First-principles data

Q: What does r²SCAN give for LiAg2Al5 (R-3m)?
A: The cell volume per atom is 16.1 Å3/atom.

Q: What does r2SCAN+rVV10 give for PbBrCl₃ (P-1)?
A: The lowest optical phonon frequency at Γ is 20 1/cm and the maximum zone-center phonon frequency with LO-TO splitting is 318 1/cm.

Q: What does PBEsol give for NaGeBr3 (R3c)?
A: The low-frequency dielectric constant is 20.4.

Q: What does r²SCAN give for LuYCl3 (C2/m)?
A: The electronic dielectric constant is 6.44.